rhombohedral ordered Sn2Ge1.5Si0.5Pb [R3m, #160]; r2SCAN (remark: doubtful: the cell and its end members may not have kept one structure); ΔH_mix relative to Sn4Ge3Si3 (R3m) and Sn4Ge3Pb3 (R3m): 57.19 meV per atom